Calculated properties

cubic MnAs3 (Im-3, no. 204)
functional: DFT-r2SCAN
mass density: 5.59 g/cc
E_compound − E_competing phases: 59 meV per atom
E_coh: 3.12 eV/atom
D(E_F): 0.39 per eV per atom

tetragonal Sn7RhBa24O40 (I-4, no. 82)
functional: DFT-r2SCAN
mass density: 5.90 g/cc
E_coh: 5.14 eV/atom

Ca3Mo2O7 (Cmc21)
functional: DFT-r2SCAN
mass density: 4.67 g/cc
E_compound − E_competing phases: 44 meV per atom
E_coh: 5.82 eV/atom

Ba2CaBi2 (Cmc21)
functional: r²SCAN+rVV10
mass density: 5.61 g/cc
E_compound − E_competing phases: 1 meV per atom
E_coh: 3.51 eV/atom

Gd2Os (Pnma)
functional: r²SCAN+rVV10
mass density: 11.69 g/cc
E_compound − E_competing phases: 60 meV per atom
E_coh: 5.84 eV/atom
D(E_F): 0.70 per eV per atom

orthorhombic Cu3GeO4 (Pmn2_1, no. 31)
functional: r²SCAN+rVV10
mass density: 6.00 g/cc
E_compound − E_competing phases: 133 meV per atom
E_coh: 4.46 eV/atom
D(E_F): 0.44 per eV per atom

monoclinic AlTbGe2O7 (P2_1/c, no. 14)
functional: r²SCAN+rVV10
mass density: 5.77 g/cc
E_compound − E_competing phases: 21 meV per atom

tetragonal Pd5Dy2Li (I4/mmm, no. 139)
functional: DFT-r2SCAN
mass density: 10.57 g/cc
E_compound − E_competing phases: -25 meV per atom
D(E_F): 0.17 per eV per atom

orthorhombic La4BaO6 (Cmcm, no. 63)
functional: DFT-r2SCAN
mass density: 6.65 g/cc
E_compound − E_competing phases: 106 meV per atom
E_coh: 6.41 eV/atom
D(E_F): 0.23 per eV per atom

PbNb15N20 (Cm)
functional: DFT-r2SCAN
mass density: 7.42 g/cc
E_compound − E_competing phases: 151 meV per atom
E_coh: 6.45 eV/atom
D(E_F): 0.19 per eV per atom

triclinic PdCd15Hg8Se16S8 (P1, no. 1)
functional: r²SCAN+rVV10
mass density: 6.26 g/cc
E_compound − E_competing phases: 64 meV per atom
E_coh: 2.56 eV/atom
D(E_F): 0.00 per eV per atom

monoclinic CrFeLi2O4 (C2/m, no. 12)
functional: r²SCAN+U
mass density: 4.32 g/cc
E_compound − E_competing phases: 13 meV per atom